DFT results

At the LAK ΔSCF on r²SCAN geometries level, an In atom (neighbours O at 2.10, 2.16, 2.16, 2.21, 2.22 and 2.35 Å; nearest metal In at 2.95 Å; 2.31 Å from the defect) at an O vacancy (charge +2; the missing O was bonded to 4 In; nearest metals In at 2.3 Å, In at 2.7 Å, In at 2.7 Å, In at 2.9 Å and In at 3.5 Å) in amorphous In-Zn oxide (In:Zn = 5:1) (remark: not checked against measurements; a learned potential made the glass; includes a lasting rearrangement of the glass; without the cell's charged background, about 0.2 eV higher per unit of positive charge) shows a core-level In 3d binding-energy shift (relative to its element's mean in the defect-free film) of 0.03 eV.
At the LAK ΔSCF on r²SCAN geometries level, an In atom (with a share of the trapped electrons; neighbours O at 2.08, 2.15, 2.16 and 2.20 Å; nearest metal In at 2.96 Å; 2.75 Å from the defect) at an O vacancy (charge 0; the missing O was bonded to 3 In; nearest metals In at 2.1 Å, In at 2.2 Å, In at 2.8 Å, In at 3.6 Å and In at 3.6 Å) in amorphous In-Ga-Zn oxide (In:Ga:Zn = 10:1:1) (remark: not checked against measurements; a learned potential made the glass; it may ionize in a larger cell; includes a lasting rearrangement of the glass) shows a core-level In 3d binding-energy shift (relative to its element's mean in the defect-free film) of -0.40 eV.
At the LAK ΔSCF on r²SCAN geometries level, an In atom (neighbours O at 2.06, 2.07, 2.29, 2.40 and 2.49 Å; H at 1.83 Å; nearest metal Ga at 2.99 Å; 1.83 Å from the defect) at interstitial H (charge -1; as H on metal; nearest metals In at 1.8 Å, In at 2.3 Å, In at 2.7 Å, In at 3.0 Å and Ga at 3.2 Å) in a-InGaZnO (In:Ga:Zn = 3:1:1) (remark: not checked against measurements; a learned potential made the glass; usually not the lowest form at this charge; without the cell's charged background, about 0.2 eV higher per unit of positive charge) shows a core-level In 3d binding-energy shift (relative to its element's mean in the defect-free film) of -0.16 eV.
According to LAK ΔSCF on r²SCAN geometries, an In atom (neighbours O at 2.13, 2.15, 2.19 and 2.20 Å; H at 1.74 Å; nearest metal Zn at 3.15 Å; 1.74 Å from the defect) at an O vacancy holding two H (charge 0; as two H on metals; the missing O was bonded to 1 In and 2 Zn; nearest metals Zn at 2.0 Å, In at 2.1 Å, Zn at 2.3 Å, In at 3.4 Å and In at 3.4 Å) in amorphous In-Zn-O with In:Zn = 2:1 (remark: not checked against measurements; a learned potential made the glass) has a core-level In 3d binding-energy shift (relative to its element's mean in the defect-free film) of 0.00 eV.